Simulation summary

Crystal  System  Method  Remark  ²⁹Si A-tensor principal component of least magnitude [MHz]  ²⁹Si hyperfine parameter A$_2$ (principal values ordered by magnitude) [MHz]  Silicon-29 hyperfine interaction along the principal axis of strongest coupling [MHz]
silicon (Si)  Ni$_\text{Si}$, charge +1, spin 1/2, about C3v symmetry, nucleus: Si with 1 Ni at 2.28 Å and 3 Si at 2.36 Å, 2.28 Å from the atom with the most spin  HSE06 hybrid DFT  sensitive to the k-mesh; the isotropic part lacks core polarization  -86.7  -86.7  -178